formula	case	method	remark	Al–O distance (attacked atom to leaving atom) [angstrom]	distance of the molecule's nitrogen atom from the attacked aluminum atom [angstrom]	distance between the N of the molecule and the transferred H [angstrom]	r(leaving O···transferred H) [angstrom]
amorphous phase of Al2O3	reaction Al-O + NH3 → Al-NH2 + H-O of one molecule with one Al-O bond, at one 1.91 Å bond picked as typical, with the attacked Al bonded to 5 O, and the leaving O to 4 Al at angles of 91°, 92° and 156° to the bond, with the molecule beside it, before it reacts	r2SCAN+rVV10	a learned potential made the glass; other bonds change too; the starting state may be no true minimum	1.89	3.07	1.02	4.90